CrO4S (space group C2/c, monoclinic) / PBEsol+SOC / magnetization M: 0.7 μ_B/atom
BaCo2F6 (space group P-31m, trigonal) / rSCAN / magnetization M: 0.7 μ_B/atom
Al2GaMn (space group P6_3/mmc, hexagonal), up-up-down-down spin configuration / r²SCAN / magnetization M: 0.0 μ_B/atom
VW3Se5Te3 (space group P3m1) / TM / magnetization M: 0.1 μ_B/atom
VSn3S4Te4 (space group C2) / GGA-PBEsol / magnetization M: 0.1 μ_B/atom
Fe2NiSe4 (space group C2/m, monoclinic) / HSE (remark: doubtful) / magnetization M: 0.7 μ_B/atom
IrMoNb2O8 (space group Imm2, orthorhombic) / HSE / magnetization M: 0.1 μ_B/atom
Mn3Ni5 (space group Cmmm), +1% uniaxial strain along [010] / SOGGA / magnetization M: 1.6 μ_B/atom
CoNiAgCu (space group Pmm2) / HSE / magnetization M: 0.7 μ_B/atom
Cd2N4VW (space group P-6m2, hexagonal), using the Cd2WMoN4 cell parameters / revTPSS / magnetization M: 0.1 μ_B/atom
Hf2MnNi3 (space group R-3m), spins up-up-down-down / GGA-PBEsol / magnetization M: 0.0 μ_B/atom
Cr3Pt4Cu (space group P4/mmm) / MVS (remark: not the ground state; doubtful) / magnetization M: 1.2 μ_B/atom
BrCoLaNb2O7 (space group P4/mmm, tetragonal) / GGA-PBEsol / magnetization M: 0.2 μ_B/atom
CoCu3Mg4 (space group P4/mmm, tetragonal) / HSE / magnetization M: 0.2 μ_B/atom
Fe3GeO4 (space group I-42m, tetragonal), under 3 GPa / GGA-PBEsol (remark: not the ground state) / magnetization M: 1.5 μ_B/atom
Br3CsMn (space group P6_3/mmc, hexagonal), -2% (0001) biaxial strain / AM05+U+SOC (remark: not the ground state) / magnetization M: 1.0 μ_B/atom
CoFe3Ni4 (space group I4/mmm, tetragonal) / GGA-PBEsol (remark: doubtful) / magnetization M: 1.5 μ_B/atom
Na6CuS4 (space group P63mc) / SOGGA / magnetization M: 0.1 μ_B/atom
AlFe14Sn (space group Cmmm, orthorhombic), -2% (010) biaxial strain / HSE / magnetization M: 2.4 μ_B/atom
Rh2O3(II)-type Fe2O3 (space group Pbcn), -2.25% biaxial strain in the (100) plane, other dimensions held / GGA-PBEsol / magnetization M: 0.4 μ_B/atom [measured: unstrained Fe2O3 (γ (spinel structure), Fd-3m): saturation moment per atom 0.472 μB (1.3 to 4.2 K, ballistic magnetisation)]
Cr3Ge (space group Fm-3m) / LDA (VWN) / magnetization M: 0.0 μ_B/atom
Al2Co2HfIr2Mn (space group P-4m2, tetragonal) / GGA-PBEsol / magnetization M: 0.6 μ_B/atom
Fe2Hf (space group Fd-3m, cubic), noncoplanar tetrahedral spin state / WC / magnetization M: 0.0 μ_B/atom [measured: Fe2Hf (MgCu2 type, Fd-3m): saturation moment per atom 0.973 μB]
CoO6Sb2 (space group P-31m, trigonal) / GGA-PBEsol / magnetization M: 0.3 μ_B/atom